compound, case, functional, remark, d_min(P–H) [Å], maximum bond distance r_max(P–H) [Å], adsorbate–surface P–Hf bond length [Å], height relative to the topmost heavy atom of the surface before adsorption [Å]
OH-terminated amorphous HfO2 (6.7 OH nm⁻²), "P atom (bonded to 3 H, and to Hf of the surface) of intact adsorbed PH3, at a coverage of 0.84/nm²", r²SCAN+rVV10, "one small patch, and a learned potential made the glass", 1.41, 1.42, 2.98, -1.1